| Crystal | Space group | System | Functional | Lattice constant a [Å] | Lattice constant b [Å] | Lattice constant c [Å] | Mean distance from the doped site to its 6 nearest neighbours [Å] | Change in volume per atom [%] |
|---|---|---|---|---|---|---|---|---|
| Hf3Zr3CN5 | Pmm2 | As substituting for N (site 3 of 5), 1 in 10 | DFT-r2SCAN | 3.288 | 4.654 | 9.943 | 2.529 | 5.787 |